Simulation summary

Within optB88-vdW on rev-vdW-DF2 geometries, an ordered monolayer of the sulfonic acid C4H10O3S (R-SO3H → RSO3* + ½ H2, R = butyl) on uncoated TiN(100) substrate (molecular coverage 4.48 nm⁻², 2 per periodic cell) (remark: not checked against measurements; noisy by about 0.05 eV) is found to have a substrate work function before coating of 3.18 eV. An ordered monolayer of the phosphonic acid C8H19O3P (R-PO(OH)2 → RPO3H* + H*, R = octyl, H* on a surface anion) on bare RuO2(110) (5.1 molecules per nm², 2 per cell) was studied in rev-vdW-DF2 (remark: not checked against measurements; r2SCAN+rVV10's magnetism here may be an artefact), where its substrate work function before coating equals 5.70 eV. Within optB88-vdW on rev-vdW-DF2 geometries, an ordered monolayer of the amine C10H6F17N (R-NH2 → RNH2*, R = 1H,1H,2H,2H-perfluorodecyl) on bare Ta(110) (2.61 molecules per nm², 1 per cell) (remark: not checked against measurements; noisy by about 0.05 eV) is found to have a substrate work function before coating of 4.99 eV. Within optB88-vdW on rev-vdW-DF2 geometries, an ordered monolayer of the sulfonic acid C8H18O3S (R-SO3H → RSO3* + ½ H2, R = octyl) on pristine Rh(111) (molecular coverage 4.6 nm⁻², 2 per periodic cell) (remark: not checked against measurements; noisy by about 0.05 eV) is found to have a substrate work function before coating of 5.46 eV. An ordered monolayer of the sulfonic acid C18H38O3S (R-SO3H → RSO3* + ½ H2, R = octadecyl) on pristine Ag(111) (molecular coverage 4.63 nm⁻², 1 per periodic cell) was studied in optB88-vdW on rev-vdW-DF2 geometries (remark: not checked against measurements; noisy by about 0.05 eV), where its substrate work function before coating equals 4.78 eV. An ordered monolayer of the alcohol C10H5F17O (R-OH → RO* + ½ H2, R = 1H,1H,2H,2H-perfluorodecyl) on pristine Ni(111) (molecular coverage 2.75 nm⁻², 1 per periodic cell) was studied in optB88-vdW on rev-vdW-DF2 geometries (remark: not checked against measurements; noisy by about 0.05 eV), where its substrate work function before coating equals 5.38 eV. Within r2SCAN+rVV10 on rev-vdW-DF2 geometries, an ordered monolayer of the carboxylic acid C5H10O2 (R-COOH → RCOO* + ½ H2, R = butyl) on pristine Al(111) (molecular coverage 4.15 nm⁻², 2 per periodic cell) (remark: not checked against measurements) is found to have a substrate work function before coating of 4.15 eV. An ordered monolayer of the thiol C10H5F17S (R-SH → RS* + ½ H2, R = 1H,1H,2H,2H-perfluorodecyl) on pristine Ti(0001) (molecular coverage 2.69 nm⁻², 1 per periodic cell) was studied in r2SCAN+rVV10 on rev-vdW-DF2 geometries (remark: not checked against measurements; r2SCAN+rVV10's magnetism here may be an artefact), where its substrate work function before coating equals 4.62 eV. Within optB88-vdW on rev-vdW-DF2 geometries, an ordered monolayer of the thiol C12H26S (R-SH → RS* + ½ H2, R = dodecyl) on uncoated ZrN(100) substrate (molecular coverage 3.82 nm⁻², 2 per periodic cell) (remark: not checked against measurements; noisy by about 0.05 eV) is found to have a substrate work function before coating of 2.70 eV. An ordered monolayer of the carboxylic acid C13H10O2 (R-COOH → RCOO* + ½ H2, R = biphenyl-4-yl) on bare Au(111) (3.92 molecules per nm², 2 per cell) was studied in optB88-vdW on rev-vdW-DF2 geometries (remark: not checked against measurements; noisy by about 0.05 eV; without the herringbone reconstruction), where its substrate work function before coating equals 5.51 eV. An ordered monolayer of the sulfonic acid C6H6O3S (R-SO3H → RSO3* + ½ H2, R = phenyl) on uncoated RuAl(110) substrate (molecular coverage 3.19 nm⁻², 2 per periodic cell) was studied in optB88-vdW on rev-vdW-DF2 geometries (remark: not checked against measurements; r2SCAN+rVV10's magnetism here may be an artefact; noisy by about 0.05 eV), where its substrate work function before coating equals 4.92 eV. Within optB88-vdW on rev-vdW-DF2 geometries, an ordered monolayer of the phosphonic acid C6H7O3P (R-PO(OH)2 → RPO3H* + ½ H2, R = phenyl) on pristine Re(0001) (molecular coverage 3.81 nm⁻², 2 per periodic cell) (remark: not checked against measurements; noisy by about 0.05 eV) is found to have a substrate work function before coating of 5.25 eV. Within BEEF-vdW on rev-vdW-DF2 geometries, an ordered monolayer of the carboxylic acid C13H26O2 (R-COOH → RCOO* + ½ H2, R = dodecyl) on pristine Nb(110) (molecular coverage 4.34 nm⁻², 1 per periodic cell) (remark: not checked against measurements) is found to have a substrate work function before coating of 4.68 eV. An ordered monolayer of the carboxylic acid C9H18O2 (R-COOH → RCOO* + ½ H2, R = octyl) on pristine Cu(110) (molecular coverage 5.58 nm⁻², 1 per periodic cell) was studied in optB88-vdW on rev-vdW-DF2 geometries (remark: not checked against measurements; noisy by about 0.05 eV), where its substrate work function before coating equals 4.75 eV. An ordered monolayer of the phosphonic acid C10H6F17O3P (R-PO(OH)2 → RPO3H* + ½ H2, R = 1H,1H,2H,2H-perfluorodecyl) on pristine Pd(111) (molecular coverage 2.54 nm⁻², 1 per periodic cell) was studied in BEEF-vdW on rev-vdW-DF2 geometries (remark: not checked against measurements; r2SCAN+rVV10's magnetism here may be an artefact), where its substrate work function before coating equals 5.48 eV. An ordered monolayer of the phosphonic acid C12H24F3O3P (R-PO(OH)2 → RPO3H* + ½ H2, R = 12,12,12-trifluorododecyl) on pristine Co(0001) (molecular coverage 3.81 nm⁻², 1 per periodic cell) was studied in optB88-vdW on rev-vdW-DF2 geometries (remark: not checked against measurements; noisy by about 0.05 eV), where its substrate work function before coating equals 5.23 eV. An ordered monolayer of the carboxylic acid C7HF5O2 (R-COOH → RCOO* + ½ H2, R = pentafluorophenyl) on pristine W(110) (molecular coverage 3.54 nm⁻², 2 per periodic cell) was studied in BEEF-vdW on rev-vdW-DF2 geometries (remark: not checked against measurements), where its substrate work function before coating equals 5.07 eV. An ordered monolayer of the phosphonic acid C6H7O3P (R-PO(OH)2 → RPO3H* + ½ H2, R = phenyl) on pristine Pt(111) (molecular coverage 3.75 nm⁻², 1 per periodic cell) was studied in optB88-vdW on rev-vdW-DF2 geometries (remark: not checked against measurements; noisy by about 0.05 eV), where its substrate work function before coating equals 6.00 eV. Within BEEF-vdW on rev-vdW-DF2 geometries, an ordered monolayer of the alkyne C6H10 (R-C≡CH → RCC* + ½ H2, R = butyl) on bare Ir(111) (3.93 molecules per nm², 1 per cell) (remark: not checked against measurements) is found to have a substrate work function before coating of 5.72 eV. An ordered monolayer of the phosphonic acid C4H11O3P (R-PO(OH)2 → RPO3* + H2, R = butyl) on uncoated NiAl(110) substrate (molecular coverage 3.46 nm⁻², 2 per periodic cell) was studied in optB88-vdW on rev-vdW-DF2 geometries (remark: not checked against measurements; noisy by about 0.05 eV), where its substrate work function before coating equals 4.89 eV.